Simulation summary

FeNiSe4 (No. 12), two-dimensional (2D) nanosheet, N = 2 layers / r²SCAN / density of states within about 0.2 eV of the Fermi level: 0.453 states/eV per atom / spin polarisation near the Fermi level: -53.58 % / largest spin moment on one atom: 1.975 μB